ZrRuAl2 (P4/mmm) by r2SCAN meta-GGA -> avg. Im ε_inter for λ from 800 to 2500 nm 17
HfTi5Ru6 (Immm) by r2SCAN meta-GGA -> avg. Im ε_inter for λ from 800 to 2500 nm 18
RuBiAsO (P4/nmm) by r2SCAN meta-GGA -> avg. Im ε_inter for λ from 800 to 2500 nm 9.8
Hf2FeAg (P4/mmm) by r2SCAN meta-GGA -> avg. Im ε_inter for λ from 800 to 2500 nm 33